| Crystal | Space group | Case | Method | Remark | Result |
|---|---|---|---|---|---|
| MgIr2 | P63/mmc | (10-10) surface, 4.5 Å film | HSE06 | - | density of states within about 0.2 eV of the Fermi energy 0.412 states/eV per atom |
| CoPS | Pca21 | (100) surface, 8.0 Å film | HSE12s | doubtful: it includes the strain energy of another functional's geometry | surface energy 1.44 J/m^2 |
| NiRh2Co5 | Cm, monoclinic | - | HSE06 | - | density of states within about 0.4 eV of the Fermi energy 0.431 states/eV per atom; spin polarization P close to the Fermi level -41.51 %; maximum local spin moment 2.142 μ_B |
| NiCo7Ti | Imm2, orthorhombic | - | PBEsol | - | E_f -0.10 eV atom⁻¹ |